With DFT (r2SCAN), we obtain for a Zn atom (bonded to 4 O; to 5 O without the defect; 2.44 Å from the defect) at an O vacancy holding one H (charge +1; as H on metal; the missing O was bonded to 2 In and 2 Zn; nearest metals Zn at 1.7 Å, In at 2.3 Å, Zn at 2.4 Å, In at 2.8 Å and Zn at 4.3 Å) in amorphous InGaZnO4 with a low mass density of 5.24 g cm⁻³ (remark: not checked against measurements; a learned potential made the glass; includes a lasting rearrangement of the glass; without the cell's charged background, about 0.2 eV higher per unit of positive charge; with the core hole its sign may differ) an initial-state Zn 1s binding-energy shift (relative to its element's mean in the defect-free film) of 0.04 eV and an initial-state Zn 1s binding-energy shift (relative to the same atom without the defect) of -0.39 eV.